Co₂VO₅ (space group C2/m, #12) by r2SCAN+U → largest atomic moment 2.84 μB, magnetisation 0.78 T
NiZrSnO6 (space group Pna21) by r2SCAN+U+rVV10 → energy of formation -2.06 eV per atom